Calculated properties

## Na2Pt (space group No. 194)
DFT-PBEsol results
average volume per atom: 20.6 A^3/atom

## ordered HfS1.5Se0.5 (space group No. 156), +1.5% biaxial strain parallel to (0001)
r²SCAN+rVV10 results
calculated minimum direct energy gap: 1.750 eV